delta-TiN, La-for-Ti substitution, 1 in 27 by OFR2 → electronic density of states near the Fermi level (within about 0.4 eV) 0.407 states/eV per atom
NbSn3S7Se [P3m1, no. 156], Bi-for-Sn substitution (site 3 of 3), 1 in 9 by HSE06+D3(BJ) → substitution energy E_sub 1.77 eV
TiPt2SSe5 [P3m1, no. 156] by HSE06+D3(BJ) → electronic density of states near the Fermi level (within about 0.4 eV) 0.122 states/eV per atom
Ag2SnS2Se [Cmc21, no. 36], (1 0 0)-oriented surface, 6.1 Å film by DFT (r2SCAN) → calculated min. direct gap 1.922 eV
La4Zn2In [R-3m, no. 166] by DFT-PBEsol → electronic density of states near the Fermi level (within about 0.4 eV) 1.089 states/eV per atom
Li2CaAg2As2 [R-3m] by PET-OMat-S (machine-learned potential) → mean atomic volume 19.1 A^3/atom
AgAlSnSe4 [Imma, no. 74] by DFT-PBEsol → mean atomic volume 23.6 A^3/atom
TiAlTa2C4 [P2/m, no. 10], neutral Ta on the Ti site, 32-atom cell, from the pure elements by r2SCAN-L (remark: doubtful: it includes the strain energy of another functional's geometry) → E_form 0.72 eV
Ti3Hf2C2N3 [Imm2, no. 44] by DFT-PBEsol → electronic density of states near the Fermi level (within about 0.4 eV) 0.338 states/eV per atom
Au2Cu3InSn6 [P-3m1, no. 164], (10-10)-oriented surface, 11.2 Å film by HSE12 → electronic density of states near the Fermi level (within about 0.2 eV) 0.296 states/eV per atom
KScTi2O6 [C2/c, no. 15] by hybrid DFT (HSE06) → calculated min. direct gap 5.084 eV
AlGaSeSTe [Cc, no. 9] by WC → incompressibility 25 GPa